Simulation summary

transition-state theory on r2SCAN+rVV10 gives the reaction N-H* + Cu(dmap)2 → N-Cu(dmap)* + Hdmap (Cu(dmap)2 = bis(1-dimethylamino-2-propoxo)copper) on amorphous Si3N4 with 4.3 NH2 and 4.3 NH per nm² (2.33 nm² cell, gas at 10 Pa) (remark: not checked against measurements; its edge-sharing tetrahedra may be unusually reactive; one patch of a glass that a learned potential made; the slab has a lower form) a Arrhenius activation energy of desorption of the gaseous product (250 °C) of 0.93 eV, a log10 of the prefactor of desorption of the gaseous product in s⁻¹ (250 °C) of 19.8 and a log10 of the rate constant of desorption of the gaseous product in s⁻¹ (250 °C) of 10.8.